First-principles data

1. α-cristobalite SiO₂(101) with 4.9 single Si-OH groups per nm², reaction O-Cu(dmap)* + N2H4 → O-Cu(NHNH2)* + Hdmap (co-reactant's ligand exchange; following O-H* + Cu(dmap)2 → O-Cu(dmap)* + Hdmap; the grafted Cu is bonded to one O and one OH of the surface; dmap = 1-dimethylamino-2-propoxo), 1.63 nm² surface cell: r²SCAN+rVV10 (remark: the reference surface relaxed to a lower form) Bader charge of the reacting Cu atom at the transition state 0.94 e, Bader charge of the reacting O atom at the transition state -1.22 e, Bader charge of the reacting H atom at the transition state 0.56 e
2. uncovered Cu(110) surface, reaction SiH4 → SiH3* + H* (dissociative adsorption), 1.08 nm² surface cell: r²SCAN+rVV10 Bader charge of the reacting Cu atom at the transition state -0.03 e, Bader charge of the reacting Si atom at the transition state 2.14 e, Bader charge of the reacting H atom at the transition state -0.32 e